Computed values

| Compound | Symmetry | System | Method | Remark | Result |
|---|---|---|---|---|---|
| cubic yttrium oxide | - | substitutional silicon on the yttrium site, in its lowest form at each charge | HSE06 | not checked against measurements | (+/2+) charge transition level above the VBM 0.68 eV; ∂(ε(+2/+1) − E_VBM)/∂P -16 meV/GPa; pressure coefficient of the (+2/+1) transition level relative to the conduction band, as depth below the CBM 45 meV/GPa |
| zinc-blende Ge0.5Si0.5 | - | substitutional phosphorus on the germanium site | HSE06 + a hydrogenic model with r2SCAN's band mass | not converged with the cell's size; this method missed its lab check | (0/+) charge transition level above the VBM 1.07 eV; (0/+) charge transition level below the CBM 0.02 eV |
| hexagonal gallium nitride | - | defect pair of a nitrogen monovacancy and substitutional indium on the gallium site, net spin 1 μB at charge +2 and 0 μB at charge +1 | HSE06 | - | (+/2+) charge transition level above the VBM 0.08 eV; (+/2+) charge transition level below the CBM 3.13 eV |
| rutile SnO2 | P42/mnm | Be on Sn's site | r2SCAN with HSE06 band edges + a polaron self-interaction correction | the host's gap may be too narrow; the carriers probably lie mostly on the host's atoms | (2-/-) charge transition level above the VBM 1.85 eV; (2-/-) charge transition level below the CBM 1.00 eV |
| ordered Hf0.5Zr0.5O2 | Pc, no. 7 | substitutional titanium on the hafnium site, an ordered alloy, in its lowest form at each charge | HSE06 | not checked against measurements | (-/0) charge transition level above the VBM 3.71 eV; ∂(ε(0/-1) − E_VBM)/∂P 17 meV/GPa; pressure coefficient of the (0/-1) transition level relative to the conduction band, as depth below the CBM -6 meV/GPa |
| an adatom of Sn on free-standing monolayer 2H-MoTe2 | - | - | HSE06 | such values missed their lab check | (+/2+) charge transition level above the VBM -0.03 eV; (+/2+) charge transition level below the CBM 1.60 eV; vacuum-aligned ε(+2/+1) -5.25 eV; (0/+) charge transition level above the VBM 0.66 eV; (0/+) charge transition level below the CBM 0.90 eV; vacuum-aligned ε(+1/0) -4.55 eV |
| substitutional Os on the W site in freestanding 2H-WSe2 monolayer | - | - | HSE06 | such values missed their lab check | (-/0) charge transition level above the VBM 1.97 eV; (-/0) charge transition level below the CBM 0.11 eV; vacuum-aligned ε(0/-1) -3.50 eV |
| single fluorine atom adsorbed on a suspended GaSe monolayer | - | - | dielectric-dependent range-separated hybrid r2SCAN | the same atoms are lower as another defect; such values missed their lab check | (0/+) charge transition level above the VBM 1.26 eV; (0/+) charge transition level below the CBM 2.47 eV; vacuum-aligned ε(+1/0) -5.53 eV; (-/0) charge transition level above the VBM 2.09 eV; (-/0) charge transition level below the CBM 1.64 eV; vacuum-aligned ε(0/-1) -4.70 eV |